formula	symmetry	system	functional	remark	result
a-Si₄O₅N₂	-	reaction Si-O + H2 → Si-H + H-O of one molecule with one Si-O bond, at one 1.63 Å bond picked as typical, with the attacked Si bonded to 2 O and 2 N, and the leaving O to 2 Si at an angle of 152° to the bond	transition-state theory on r²SCAN+rVV10	not checked against measurements; a learned potential made the glass; the highest of 2 saddles; no tunnelling or back reaction	common logarithm of the preexponential factor A in s⁻¹ (T = 25 °C, zero-point contribution included) 8.3; log10 of the reaction rate constant k in s⁻¹ at 400 °C, starting from the molecular precursor state beside the bond -13.0; log₁₀ of the pseudo-first-order rate constant per bond in s⁻¹, in equilibrium with gas at 1 bar and 400 °C -14.8; common logarithm of the preexponential factor A in s⁻¹ (T = 400 °C, zero-point contribution included) 8.6; log10 of the reaction rate constant k in s⁻¹ at 900 °C, starting from the molecular precursor state beside the bond -3.9; log₁₀ of the pseudo-first-order rate constant per bond in s⁻¹, in equilibrium with gas at 1 bar and 900 °C -5.8
bare tetragonal SrTiO3(001), SrO-ended	-	ordered monolayer of the thiol C6H6S (R-SH → RS* + H*, R = phenyl, H* on a surface anion), 3.3 molecules per nm², 1 per cell	rev-vdW-DF2	not checked against measurements	per-molecule reaction energy ΔEr (from the uncoated surface and gaseous reactant, ΔEr < 0 favorable) -1.70 eV; energy change per unit area on reaction of the gas with the uncoated surface (negative if energy is released) -5.6 eV/nm²
Si	-	substitutional platinum paired with a lithium interstitial, net spin 0 μB at charge +1 and 1 μB at charge 0	DD-r²SCAN	the spin is unsure; such values missed their lab check	emission FWHM at 0 K for electron capture in charge state +1 0.09 eV; emission bandwidth at 0 K for hole capture by a center of charge 0 0.10 eV
GaAs	-	carbon-for-arsenic substitution paired with an arsenic vacancy, net spin 0 μB at charge 0 and 1 μB at charge -1, in a metastable form at charge 0	HSE06 hybrid DFT	one charge is never the lowest (negative U); such values missed their lab check	emission bandwidth at 0 K for hole capture by a center of charge -1 0.13 eV
(2×1)-reconstructed Ge(100) with OH/H-capped dimers (one of each per dimer, every OH on the same side of the row) after OH→Cl exchange of 1.6 per nm²	-	reaction OH(surface) + 1/2 Cl2(g) → Cl(surface) + 1/2 O2(g) + 1/2 H2(g), 1.28 nm² cell	RPBE//r²SCAN+rVV10	r2SCAN+rVV10 missed its lab check on metals	mean energy of reaction for building up this coverage from zero 0.86 eV
HF₂⁻-induced Si-O bond cleavage of the Si(CF₃)(OH)₂-OSiH₃ cluster (low-k film or silane monolayer model) in aqueous solution	-	3 further explicit waters, etchant at 1 mol/L, associative path	r²SCAN-D4/SMD//B3LYP-D4	this method missed its lab check; in ωB97M-V/SMD it lies below a neighboring minimum, so is no barrier from that side; the vibrations don't confirm a saddle	relative Gibbs energy of TS2 (hydrogen transfer, 25 °C, separated reactants as zero) 0.1 kJ mol⁻¹
initially bare W(110), after adsorbing 1.2 I per nm²	-	0.85 nm² cell	RPBE//r²SCAN+rVV10	r2SCAN+rVV10 missed its lab check on level shifts	work function Φ 4.25 eV; ΔWF vs. unmodified surface -0.40 eV
InAs	-	gadolinium-for-indium substitution, neutral, 1e20 defects/cm³	PBEsol (partly with r²SCAN force constants) + T-matrix and Boltzmann transport	the same calculation in r2SCAN missed its lab check; the host's gap nearly or wholly closes in this functional	κL at 200 K 14.7 W m⁻¹ K⁻¹; κL at 400 K 8.13 W m⁻¹ K⁻¹; κL at 600 K 5.54 W m⁻¹ K⁻¹
HCHO adsorbed on the Si/Ti-terminated Ti₅Si₃(0001) surface	-	-	detailed balance with unit sticking on optB88-vdW//rev-vdW-DF2	the same calculation in rev-vdW-DF2 missed its lab check on binding energies; the program warned about an electronic state	log10(kd/s⁻¹) for desorption at 200 °C -15.5; log10(kd/s⁻¹) for desorption at 300 °C -9.8; log10(kd/s⁻¹) for desorption at 400 °C -5.8
N dangling bond backed by two Si, with the N replaced by S, near the interface of Si₃N₄ on polar GaN	-	5.4 Å into the amorphous Si3N4 from interface 1, the Ga face, (0001), of GaN against Si3N4	HSE06 hybrid DFT	one site in one model	net magnetic moment (spin only) in charge state +1 1 μB; nearest-neighbor distance of the S atom, to Si, charge state +1 2.120 Å; IAO partial charge on S (charge state +1) -0.29 e; maximum on-site spin moment from Hirshfeld partitioning, on S, charge state +1 0.28 μB
single H at an O vacancy in amorphous In-Ga-Sn-Zn-O with atomic ratio In:Ga:Sn:Zn = 2:1:1:2	-	charge +1, with H bonded to Ga at 1.62 Å, Sn at 1.90 Å, and 2.51 Å from the nearest O	r2SCAN meta-GGA	a learned potential made the glass; this method's wavenumbers just missed their lab check	harmonic ν_max of H 1912 1/cm; QB(H) -0.49 e
OH⁻-mediated scission of the Si-O bond in Si(OH)₂F-OH, in water	-	3 further explicit waters, etchant at 1 mol/L, associative path	ωB97M-V/SMD//B3LYP-D4	this method missed its lab check	Gibbs energy change ΔG for forming the prereaction complex from the separated reactants at 25 °C -24.8 kJ mol⁻¹; Gibbs free energy of the first transition state (Si-O bond formation) relative to the separated reactants at 25 °C 23.2 kJ mol⁻¹; relative Gibbs energy of the intermediate adduct (25 °C, separated reactants taken as zero) -21.2 kJ mol⁻¹; ΔG‡ of TS2 (Si–O scission with 2 H transfers, 25 °C) measured from the separated reactants 24.7 kJ mol⁻¹; relative free energy of the product complex (PC) at 25 °C, with the sum of the isolated reactants set to zero -25.0 kJ mol⁻¹
Nb₄N₃	I4/mmm	vacancy-mediated hafnium diffusion, on Nb's site, paired with a vacancy of Nb	r2SCAN meta-GGA	not checked against measurements; activation energies built on it missed their lab check	Em in the (001) plane 4.05 eV; Em (3D), upper bound 4.56 eV; energy of the highest solute–vacancy exchange transition state above the lowest-energy solute–vacancy pair 3.27 eV
HNMe2 adsorbed on fluorinated α-Al2O3(0001), with 5.1 terminal F and 5.1 bridging F per nm²	-	coverage 0.73 per nm², intact	r²SCAN+rVV10	a bond of the surface opens	Q_Bader(adsorbate), net 0.06 e; VL shift upon adsorption -1.29 eV
the gas-phase protolysis WH2Cp2 + CH3CH(CH3)OH → WH(CH3CH(CH3)O)Cp2 + H2	-	-	PBE0-D3(BJ)//ωB97X-D3(BJ)	the same calculation in ωB97M-V missed its lab check on activation energies	activation enthalpy at 298 K relative to the separated reactants on the singlet surface 222.7 kJ mol⁻¹
initially bare cubic TaN(100), after adsorbing 7.8 H per nm²	-	reaction 1/2 H2(g) → H(surface), 0.77 nm² cell	rev-vdW-DF2//r²SCAN+rVV10	not checked against measurements; a rebuilt layer, which a real surface needn't reach; r2SCAN+rVV10's magnetism here may be an artefact; the starting surface has a lower form	ΔEr averaged over the coverage interval starting at 5.2 nm⁻² and ending at this coverage -0.16 eV
gaseous Cr(CO)6	-	name: hexacarbonylchromium	ωB97M-V//ωB97X-D3(BJ)	-	EA (adiabatic) 0.30 eV
α-Ga₂O₃ (R-3c) doped with Ce on 1.56% of the Ga sites (6.5×10²⁰ cm⁻³)	-	periodic array of neutral dopants, at the undoped r2SCAN lattice, no spin-orbit coupling	TASK on r²SCAN geometries	not checked against measurements; dopant states pin the Fermi level, so the carrier count is an estimate	rms electron–impurity matrix element times supercell volume at momentum transfer 0.59 Å⁻¹, 1.04 eV from the band edge 32 eV Å³
reaction cyclo[CH2CH2CH2CHCH2CH2CHCH]* → cod* + H* on Al/Cu-terminated η2-CuAl(001) (axes b < c < a)	-	cod: 1,5-cyclooctadiene	harmonic transition-state theory on rev-vdW-DF2	this method missed its lab check on barriers	log10(k1/s⁻¹), forward step, T = 200 °C -0.7; log10(k1/s⁻¹), forward step, T = 300 °C 1.9; log10(k1/s⁻¹), forward step, T = 400 °C 3.7; log10 of the backward rate constant in site⁻¹ s⁻¹ at 300 °C and unit coverages 3.5
monoclinic HfO₂(010) sandwiched between TiN(001) electrodes with an excess of 3.7 O atoms/nm²	-	Hf atom (bonded to 5 O at 1.94 to 2.25 Å and 1 H at 2.21 Å; bonded to the added H; 3.0 Å into the monoclinic HfO2(010) from the electrode's outer plane) at H on O's site (2.0 Å into the monoclinic HfO2(010) from the electrode's outer plane) in a stack	r²SCAN ΔSCF	atoms' shifts narrowly missed their lab check; one small model of the interface; a final state screened by an electron from the metal, up to 1 eV under the poorly screened one; the frozen core made Hf's shifts 21% too large in test molecules	XPS binding-energy shift of Hf 4f from the same atom's defect-free value 0.02 eV
WO₃	P2₁/c	palladium-for-tungsten substitution, in the growth that favours it most, with chemical potentials relative to the elements of -0.08 eV for Pd and -5.96 eV for W	r²SCAN with HSE06 band edges	not checked against measurements	ΔEf(q = +1) with the Fermi energy at the VBM 3.79 eV; ΔEf(q = 0) with the Fermi energy at the VBM 5.16 eV; ΔEf(q = -1) with the Fermi energy at the VBM 6.34 eV; ΔEf(q = -2) with the Fermi energy at the VBM 7.68 eV; ΔEf(q = -3) with the Fermi energy at the VBM 10.11 eV; defect formation energy E^f for a mid-gap Fermi level 4.58 eV
HfO₂	Pca2₁	argon interstitial	r2SCAN meta-GGA	this charge state isn't settled	d_min(Ar–Hf), q = +4 2.44 Å
HfZrO₄	Pc	lanthanum-for-zirconium substitution paired with a titanium-for-hafnium substitution, polar orthorhombic phase, Hf and Zr in alternate (001) planes, charge -2, spin 1/2, about C1 symmetry, nucleus: La with 8 O at 2.21 to 2.83 Å, part of the defect, 3.58 Å from the atom with the most spin	HSE06 hybrid DFT	hardly checked against measurements for such a metal; the isotropic part lacks core polarization	¹³⁹La Fermi contact hyperfine coupling -3.09 MHz; b(¹³⁹La) (A∥ = a_iso + 2b) 0.25 MHz
cubic Y₂O₃	Ia3̄	calcium-for-yttrium substitution paired with a fluorine-for-oxygen substitution, charge +1, spin 1/2, on the Y site with 6 O at a mean 2.28 Å, about C1 symmetry, nucleus: O with 4 Y at 2.24 to 2.34 Å, 2.84 Å from the atom with the most spin	DD-PBE0 on HSE06 geometries	-	¹⁷O isotropic hyperfine coupling constant -8.39 MHz; axial component of the ¹⁷O hyperfine tensor, (A∥ − A_iso)/2 -11.2 MHz; spin density integrated over the atom's Voronoi cell 0.064 electrons